Calculated properties

Q: What does r²SCAN give for recoil-free γ-ray resonance absorption by tin-119 in MgO16P4Sn2Sr2Zn2 [P1]?
A: The mean isomer shift against CaSnO3 or SnO2 is 2.77 mm/s.